hydroxylated monoclinic HfO₂(1̄11) surface (2.3 terminal OH/nm², 2.3 bridging OH/nm²), O atom (in C3H8AlO2; bonded to C and Al, and to Hf of the surface) of the adsorbed product of the step O-AlMe(OiPr)* + H2O → O-Al(OH)(OiPr)* + CH4 (earlier: AlMe2(OiPr) monomer binds at O-H and loses Me as CH4), at a coverage of 0.76/nm²
functional: PBEsol ΔSCF on r2SCAN+rVV10 geometries
remark: its lab check passed, but had no case like this; the product may have lower forms
BE(O 1s) relative to E_vac of the surface prior to adsorption (single-line experimental calibration): 536.85 eV
O 1s chemical shift referenced to the substrate's own O 1s line: 1.50 eV